DFT results

Formula	Case	Functional	Remark	Mean bond distance of the stretching bonds [Å]
a-SiO2 (4.1 OH/nm²)	band of the O-H stretch of hydrogen-bonded OH bonded to Si (the lower in wavenumber of 2 such; one mode per cell) at the reacting site before the step O-H* + O-SiCl3* → (O)2SiCl2* + HCl (earlier: SiCl4 binds at O-H and loses Cl as HCl), simulation cell of 1.5 nm²	GGA-PBEsol	one small patch, and a learned potential made the glass	0.997